Computed values

Within scalar-relativistic LDA, the isolated neutral O–Cl diatomic system (lowest-energy state found, with respect to the isolated atoms) (remark: not checked against measurements) is found to have an interatomic potential energy U(r) at r = 0.1 Å of 10127.4 eV, an interatomic potential energy U(r) at r = 0.125 Å of 7111.1 eV, an interatomic potential energy U(r) at r = 0.15 Å of 5254.7 eV, an interatomic potential energy U(r) at r = 0.2 Å of 3131.4 eV, an interatomic potential energy U(r) at r = 0.25 Å of 1982.1 eV and an interatomic potential energy U(r) at r = 0.3 Å of 1309.5 eV.
the isolated neutral Mn–Pd diatomic system (lowest-energy state found, with respect to the isolated atoms) was studied in scalar-relativistic LDA (remark: not checked against measurements), where its interatomic potential energy U(r) at r = 2 Å equals -2.861 eV.
the isolated neutral Ar–Ge diatomic system (lowest-energy state found, with respect to the isolated atoms) was studied in scalar-relativistic Hartree-Fock (remark: not checked against measurements), where its interatomic potential energy U(r) at r = 0.5 Å equals 1127.4 eV, its interatomic potential energy U(r) at r = 0.6 Å equals 610.7 eV, its interatomic potential energy U(r) at r = 0.7 Å equals 358.7 eV, its interatomic potential energy U(r) at r = 0.8 Å equals 227.4 eV, its interatomic potential energy U(r) at r = 0.9 Å equals 151.5 eV and its interatomic potential energy U(r) at r = 1 Å equals 103.2 eV.
Within scalar-relativistic MP2, the isolated neutral Mo–Hg diatomic system (lowest-energy state found, with respect to the isolated atoms) (remark: not checked against measurements) is found to have an interatomic potential energy U(r) at r = 1.4 Å of 51.28 eV, an interatomic potential energy U(r) at r = 1.5 Å of 35.01 eV, an interatomic potential energy U(r) at r = 1.6 Å of 24.25 eV, an interatomic potential energy U(r) at r = 1.8 Å of 11.28 eV, an interatomic potential energy U(r) at r = 2 Å of 4.860 eV and an interatomic potential energy U(r) at r = 2.2 Å of 1.843 eV.
Within scalar-relativistic PBE0, the isolated neutral F–Ca diatomic system (lowest-energy state found, with respect to the isolated atoms) (remark: not checked against measurements) is found to have an interatomic potential energy U(r) at r = 0.9 Å of 49.40 eV, an interatomic potential energy U(r) at r = 1 Å of 30.28 eV, an interatomic potential energy U(r) at r = 1.1 Å of 18.33 eV, an interatomic potential energy U(r) at r = 1.2 Å of 10.15 eV, an interatomic potential energy U(r) at r = 1.3 Å of 4.350 eV and an interatomic potential energy U(r) at r = 1.4 Å of 0.328 eV.
Within scalar-relativistic ωB97M-V, the isolated neutral As–Y diatomic system (lowest-energy state found, with respect to the isolated atoms) (remark: not checked against measurements) is found to have an interatomic potential energy U(r) at r = 0.3 Å of 8222.6 eV, an interatomic potential energy U(r) at r = 0.35 Å of 5558.1 eV, an interatomic potential energy U(r) at r = 0.4 Å of 3850.1 eV, an interatomic potential energy U(r) at r = 0.45 Å of 2754.2 eV, an interatomic potential energy U(r) at r = 0.5 Å of 2040.8 eV and an interatomic potential energy U(r) at r = 0.6 Å of 1111.9 eV.
an isolated pair of neutral F and Co atoms (lowest electronic state found, relative to the separate atoms) was studied in scalar-relativistic LDA (remark: not checked against measurements), where its interatomic potential energy U(r) at r = 1.5 Å equals -5.137 eV.
Within scalar-relativistic Hartree-Fock, the isolated neutral Cr–Cu diatomic system (lowest-energy state found, with respect to the isolated atoms) (remark: not checked against measurements) is found to have an interatomic potential energy U(r) at r = 0.25 Å of 7559.5 eV, an interatomic potential energy U(r) at r = 0.3 Å of 4878.8 eV, an interatomic potential energy U(r) at r = 0.35 Å of 3326.3 eV, an interatomic potential energy U(r) at r = 0.4 Å of 2367.2 eV, an interatomic potential energy U(r) at r = 0.45 Å of 1646.4 eV and an interatomic potential energy U(r) at r = 0.5 Å of 1149.7 eV.
Within scalar-relativistic PBE0, the isolated neutral Br–Rh diatomic system (lowest-energy state found, with respect to the isolated atoms) (remark: not checked against measurements) is found to have an interatomic potential energy U(r) at r = 0.3 Å of 9661.8 eV, an interatomic potential energy U(r) at r = 0.45 Å of 3264.1 eV, an interatomic potential energy U(r) at r = 0.5 Å of 2321.0 eV, an interatomic potential energy U(r) at r = 0.6 Å of 1263.0 eV, an interatomic potential energy U(r) at r = 0.7 Å of 748.0 eV and an interatomic potential energy U(r) at r = 0.8 Å of 462.3 eV.
the isolated neutral Sn–La diatomic system (lowest-energy state found, with respect to the isolated atoms) was studied in scalar-relativistic LDA (remark: not checked against measurements), where its interatomic potential energy U(r) at r = 1.4 Å equals 63.21 eV, its interatomic potential energy U(r) at r = 1.5 Å equals 43.28 eV, its interatomic potential energy U(r) at r = 1.6 Å equals 29.17 eV, its interatomic potential energy U(r) at r = 1.8 Å equals 11.91 eV, its interatomic potential energy U(r) at r = 2 Å equals 3.522 eV and its interatomic potential energy U(r) at r = 2.2 Å equals -0.479 eV.
Within scalar-relativistic r²SCAN, the isolated neutral F–Tl diatomic system (lowest-energy state found, with respect to the isolated atoms) (remark: not checked against measurements) is found to have an interatomic potential energy U(r) at r = 0.6 Å of 628.8 eV, an interatomic potential energy U(r) at r = 0.7 Å of 366.1 eV and an interatomic potential energy U(r) at r = 0.8 Å of 221.1 eV.
Within scalar-relativistic PBE0, the isolated neutral Ge–Sn diatomic system (lowest-energy state found, with respect to the isolated atoms) (remark: not checked against measurements) is found to have an interatomic potential energy U(r) at r = 0.3 Å of 9706.4 eV, an interatomic potential energy U(r) at r = 0.35 Å of 6530.9 eV, an interatomic potential energy U(r) at r = 0.4 Å of 4610.1 eV, an interatomic potential energy U(r) at r = 0.45 Å of 3267.9 eV, an interatomic potential energy U(r) at r = 0.5 Å of 2329.7 eV and an interatomic potential energy U(r) at r = 0.6 Å of 1281.9 eV.